- PhSH adsorbed on Si0.5Ge0.5(100)-(2×1), with one H on each dimer atom, coverage 0.82 per nm², intact: r2SCAN+rVV10 (remark: not checked against measurements; one random arrangement of the alloy) adsorption energy (negative if bound) -0.42 eV
- HCHO adsorbed on the Co/Si-terminated CoSi2(110) surface: r2SCAN+rVV10//rev-vdW-DF2 (remark: the same calculation in rev-vdW-DF2 missed its lab check) adsorption energy E_ads (negative = bound) -2.18 eV, reaction energy to form it from the gases CH4, H2O and H2 0.43 eV
- aniline adsorbed on α-quartz SiO2(0001) with 9.7 geminal silanols per nm², coverage 0.70 per nm², intact: CCSD(T)-corrected RPA+rSE//r2SCAN+rVV10 (remark: this method missed its lab check) adsorption energy (negative if bound) -0.59 eV
- O2(ad) on a Rh(111) slab preloaded with 1.9 C5H4Et groups per nm², 1.57 nm² cell: r2SCAN+rVV10//rev-vdW-DF2 (remark: the same calculation in rev-vdW-DF2 missed its lab check on clean surfaces; the slab's lower magnetic state isn't used) adsorption energy E_ads (negative = bound) -2.00 eV